Computed values

A Zn atom (bonded to 4 O; 3.47 Å from the defect) at interstitial H (charge +1; as a hydroxyl; nearest metals Zn at 2.5 Å, Zn at 2.5 Å, Zn at 2.7 Å, Zn at 2.9 Å and Zn at 3.2 Å) in Ga-Zn-O in the amorphous phase (Ga:Zn at. ratio 1:2) was studied in HSE06 on r2SCAN geometries (remark: such values missed their lab check; a learned potential made the glass; includes a lasting rearrangement of the glass; the sign means little, as η is near 1), where its quadrupole coupling C_Q of ⁶⁷Zn equals -15.7 MHz.
A Zn atom (bonded to 4 O; 3.15 Å from the defect) at an O vacancy (charge 0; the missing O was bonded to 2 In, 1 Ga and 1 Zn; nearest metals In at 1.8 Å, Zn at 1.9 Å, Ga at 2.2 Å, In at 2.7 Å and Zn at 3.2 Å) in non-crystalline InGaZnO4 was studied in r2SCAN meta-GGA (remark: such values missed their lab check; a learned potential made the glass), where its quadrupole coupling C_Q of ⁶⁷Zn equals 23.1 MHz and its field-gradient asymmetry η equals 0.73.
Within LAK on r2SCAN geometries, a Zn atom (neighbours O at 1.97, 2.11, 2.21 and 2.41 Å; H at 1.62 Å; nearest metal Zn at 2.70 Å; 1.62 Å from the defect) at interstitial H (charge -1; as H on metal; nearest metals Zn at 1.6 Å, In at 2.1 Å, Zn at 2.6 Å, Zn at 3.2 Å and Zn at 3.2 Å) in In-Zn-O in the amorphous phase (In:Zn at. ratio 1:5) (remark: such values missed their lab check; a learned potential made the glass; usually not the lowest form at this charge) is found to have a quadrupole coupling C_Q of ⁶⁷Zn of -30.6 MHz and a field-gradient asymmetry η of 0.10.
Within LAK on r2SCAN geometries, a Zn atom (bonded to 3 O and 1 H; to 4 O without the defect; 1.66 Å from the defect) at an O vacancy holding one H (charge -1; as H on metal; the missing O was bonded to 1 In, 1 Ga and 1 Zn; nearest metals Ga at 1.8 Å, Zn at 2.0 Å, In at 2.5 Å, Zn at 3.0 Å and Zn at 3.3 Å) in amorphous In-Ga-Zn oxide (In:Ga:Zn = 2:1:2) (remark: such values missed their lab check; a learned potential made the glass; it may ionize in a larger cell; metals trap two of the electrons, and in HSE06 such forms are almost never as stable as charge +1; includes a lasting rearrangement of the glass) is found to have a quadrupole coupling C_Q of ⁶⁷Zn of -19.3 MHz.
A Zn atom (with a share of the trapped electrons; neighbours O at 1.92, 1.92 and 1.98 Å; nearest metal Ga at 2.51 Å; 4.36 Å from the defect) at an O vacancy holding one H (charge -1; as H on metal; the missing O was bonded to 2 In, 1 Ga and 1 Zn; nearest metals In at 2.0 Å, In at 2.2 Å, Ga at 2.2 Å, Zn at 2.3 Å and Ga at 3.5 Å) in amorphous In-Ga-Zn oxide (In:Ga:Zn = 1:3:2) was studied in LAK on r2SCAN geometries (remark: such values missed their lab check; a learned potential made the glass; metals trap two of the electrons, and in HSE06 such forms are almost never as stable as charge +1), where its quadrupole coupling C_Q of ⁶⁷Zn equals -13.0 MHz and its field-gradient asymmetry η equals 0.12.
A Zn atom (bonded to 4 O; 2.78 Å from the defect) at interstitial H (charge +1; as a hydroxyl; nearest metals Ga at 2.4 Å, Zn at 2.7 Å, Zn at 2.8 Å, Zn at 2.9 Å and Ga at 3.0 Å) in amorphous oxide with a metal composition of In:Ga:Zn = 3:1:1 was studied in r2SCAN meta-GGA (remark: such values missed their lab check; a learned potential made the glass), where its quadrupole coupling C_Q of ⁶⁷Zn equals -22.1 MHz and its field-gradient asymmetry η equals 0.76.
A Zn atom (bonded to 4 O at 1.93 to 2.02 Å) in amorphous oxide with a metal composition of In:Ga:Zn = 1:3:6 (melt-quench model no. 4, without defects) was studied in r2SCAN meta-GGA (remark: such values missed their lab check; a learned potential made the glass), where its quadrupole coupling C_Q of ⁶⁷Zn equals 19.9 MHz and its field-gradient asymmetry η equals 0.74.
A Zn atom (bonded to 4 O at 1.93 to 2.02 Å) (the lower in coupling of 2 such) in In-Zn-O in the amorphous phase (In:Zn at. ratio 1:3) (melt-quench model no. 1, without defects) was studied in LAK on r2SCAN geometries (remark: such values missed their lab check; a learned potential made the glass), where its quadrupole coupling C_Q of ⁶⁷Zn equals -10.6 MHz.
A Zn atom (bonded to 4 O at 1.90 to 2.01 Å) in In-Zn-O in the amorphous phase (In:Zn at. ratio 1:1) (melt-quench model no. 4, without defects) was studied in LAK on r2SCAN geometries (remark: such values missed their lab check; a learned potential made the glass), where its quadrupole coupling C_Q of ⁶⁷Zn equals 25.3 MHz.
A Zn atom (bonded to 4 O at 1.93 to 2.04 Å) in Ga-Zn-O in the amorphous phase (Ga:Zn at. ratio 1:1) (melt-quench model no. 1, without defects) was studied in LAK on r2SCAN geometries (remark: such values missed their lab check; a learned potential made the glass), where its quadrupole coupling C_Q of ⁶⁷Zn equals 16.4 MHz.
A Zn atom (bonded to 4 O; 3.53 Å from the defect) at an O vacancy holding one H (charge +1; as H on metal; the missing O was bonded to 4 Zn; nearest metals Zn at 1.8 Å, Zn at 1.9 Å, Zn at 1.9 Å, Zn at 2.7 Å and Ga at 3.8 Å) in amorphous Ga-Zn oxide (Ga:Zn = 1:5) was studied in r2SCAN meta-GGA (remark: such values missed their lab check; a learned potential made the glass), where its quadrupole coupling C_Q of ⁶⁷Zn equals -15.8 MHz and its field-gradient asymmetry η equals 0.83.
A Zn atom (bonded to 5 O; 3.89 Å from the defect) at an O vacancy holding two H (charge 0; as two H on metals; the missing O was bonded to 3 In; nearest metals In at 2.0 Å, In at 2.2 Å, In at 2.3 Å, Ga at 3.0 Å and Zn at 3.1 Å) in amorphous oxide with a metal composition of In:Ga:Zn = 4:2:3 was studied in r2SCAN meta-GGA (remark: such values missed their lab check; a learned potential made the glass), where its quadrupole coupling C_Q of ⁶⁷Zn equals -14.3 MHz and its field-gradient asymmetry η equals 0.16.